Be2Nb (space group P6/mmm) by PET-MAD-S 1.6 (machine-learned potential) → ΔEf -0.23 eV atom⁻¹ [experimental value: Be2Nb (Fd-3m): formation enthalpy = -61.09 kJ/mol, or -0.2111 eV/atom (298.15 K)]
Sr2SnI6 (space group C2/m) by r2SCAN+D3(BJ) → ΔEf -1.73 eV atom⁻¹
Pb2NiN2 (space group Fmmm) by r²SCAN → ΔEf 0.58 eV atom⁻¹
YPt4In (space group F-43m) by vdW-DF-cx (remark: doubtful: it includes the strain energy of another functional's geometry) → ΔEf -0.81 eV atom⁻¹